Simulation summary

trigonal CaAu2AgAl2 (P-3m1, no. 164), (11-20) face, thickness t = 8.9 Å | DFT (r2SCAN) | work function 4.2 eV